DFT results

crystal, case, method, d_min(Mo-Mo) in the cluster [Å], minimum distance to surface W atoms [Å], sum of the Bader charges of the cluster atoms [e], "cluster-projected net spin moment, Hirshfeld scheme [μB]", "cluster–support adhesion energy, E_adh (gas-phase cluster fixed in the adsorbed geometry as reference, positive for binding) [eV]"
W(110)-supported Mo5 cluster, lowest heaped or upright form, r²SCAN+rVV10, 2.32, 2.45, -0.06, 0.0, 17.88